1. wurtz-stannite HgCu<sub>2</sub>SiS<sub>4</sub>: r²SCAN compression modulus 79 GPa
2. Sr3Cu3Zn (Cmcm): r²SCAN compression modulus 38 GPa
3. NiAl2 (I4/mmm): r²SCAN compression modulus 124 GPa
4. BaLi<sub>2</sub>GeTe<sub>4</sub> (#121): r²SCAN compression modulus 27 GPa
5. cobalt gallium germanide (Co<sub>3</sub>Ga<sub>2</sub>Ge<sub>2</sub>) (#71): r2SCAN+rVV10 compression modulus 159 GPa
6. yttrium zirconium nitride (YZr<sub>4</sub>N<sub>4</sub>) (#87): r2SCAN+rVV10 compression modulus 203 GPa
7. titanium tin oxide (Ti<sub>2</sub>SnO<sub>6</sub>) (#162): r2SCAN+rVV10 compression modulus 227 GPa
8. monoclinic Mo<sub>9</sub>O<sub>26</sub> (#13): r²SCAN compression modulus 98 GPa